Calculated properties

monoclinic InGa2Te3 (Cm), two-dimensional structure, 2 layers | PBEsol+D3 | ionization potential: 4.78 eV
orthorhombic YMoO3 (Pnma), (001) face, 10.4 Å film | HISS (remark: not the ground state) | ionization potential: 3.71 eV